Computed values

Within HSE, a hafnium dopant on an aluminum site in glassy Al$_{50}$N$_{50}$ (at.%) (remark: this method failed its lab check in oxides; a learned potential made the glass) is found to have a std. dev. of the +1/0 charge transition level (above VBM, over sites) of 0.27 eV and a std. dev. of the 0/-1 charge transition level (above VBM, over sites) of 0.24 eV.

glassy (ZrO$_2$)$_{0.92}$(BaO)$_{0.08}$ was studied in r2SCAN with HSE06's shift (remark: a learned potential made the glass), where its calculated optical band gap E$_g$ from the Tauc plot equals 5.095 eV and its refractive index (633 nm) equals 2.142.